First-principles data

Y2SnSb (Cmcm) by r2SCAN+rVV10 -> reflectivity at 450 nm 43 %, reflectivity at 550 nm 41 %, reflectivity at 633 nm 42 %, reflectivity at 650 nm 41 %
Hf4CoZn3 (P4/mmm, tetragonal) by r2SCAN meta-GGA -> reflectivity at 450 nm 50 %, reflectivity at 550 nm 54 %, reflectivity at 633 nm 55 %, reflectivity at 650 nm 55 %
Y3Se2S2 (C2/m) by r2SCAN+rVV10 -> reflectivity at 450 nm 19 %, reflectivity at 550 nm 12 %, reflectivity at 633 nm 9 %, reflectivity at 650 nm 9 %
Mg5Rh6Si (Cmmm, orthorhombic) by r2SCAN meta-GGA -> reflectivity at 450 nm 50 %, reflectivity at 550 nm 54 %, reflectivity at 633 nm 55 %, reflectivity at 650 nm 55 %
MgCuIn4 (I4/mcm, tetragonal) by r2SCAN meta-GGA -> reflectivity at 450 nm 83 %, reflectivity at 550 nm 83 %, reflectivity at 633 nm 82 %, reflectivity at 650 nm 82 %
Sc2MgAu4Ga (R-3m, rhombohedral) by r2SCAN meta-GGA -> reflectivity at 450 nm 45 %, reflectivity at 550 nm 55 %, reflectivity at 633 nm 64 %, reflectivity at 650 nm 66 %
Ni5Cu2SiB2 (P4/mbm) by r2SCAN meta-GGA -> reflectivity at 450 nm 46 %, reflectivity at 550 nm 54 %, reflectivity at 633 nm 64 %, reflectivity at 650 nm 65 %
La6CoIr2Pd (R3, rhombohedral) by r2SCAN meta-GGA -> reflectivity at 450 nm 47 %, reflectivity at 550 nm 49 %, reflectivity at 633 nm 50 %, reflectivity at 650 nm 51 %
Ni2IrZnB (P4/mmm, tetragonal) by r2SCAN meta-GGA -> reflectivity at 450 nm 48 %, reflectivity at 550 nm 56 %, reflectivity at 633 nm 59 %, reflectivity at 650 nm 60 %
LaGaGe2 (P-3m1, trigonal) by r2SCAN meta-GGA -> reflectivity at 450 nm 52 %, reflectivity at 550 nm 46 %, reflectivity at 633 nm 52 %, reflectivity at 650 nm 53 %
Ti2MoPt (P4/mmm, tetragonal) by r2SCAN meta-GGA -> reflectivity at 450 nm 58 %, reflectivity at 550 nm 62 %, reflectivity at 633 nm 68 %, reflectivity at 650 nm 68 %
Sc5RuZn4 (P4/mmm, tetragonal) by r2SCAN meta-GGA -> reflectivity at 450 nm 47 %, reflectivity at 550 nm 45 %, reflectivity at 633 nm 49 %, reflectivity at 650 nm 49 %
ThCu4Al8 (I4/mmm) by r2SCAN meta-GGA -> reflectivity at 450 nm 66 %, reflectivity at 550 nm 66 %, reflectivity at 633 nm 67 %, reflectivity at 650 nm 68 %
Ti3S4 (P63/m, hexagonal) by r2SCAN meta-GGA -> reflectivity at 450 nm 31 %, reflectivity at 550 nm 34 %, reflectivity at 633 nm 39 %, reflectivity at 650 nm 39 %
Hf5NbIn2 (I4/mmm, tetragonal) by r2SCAN meta-GGA -> reflectivity at 450 nm 49 %, reflectivity at 550 nm 54 %, reflectivity at 633 nm 57 %, reflectivity at 650 nm 57 %
Pd2Pt9Zn (P4/mmm, tetragonal) by r2SCAN meta-GGA -> reflectivity at 450 nm 68 %, reflectivity at 550 nm 76 %, reflectivity at 633 nm 77 %, reflectivity at 650 nm 77 %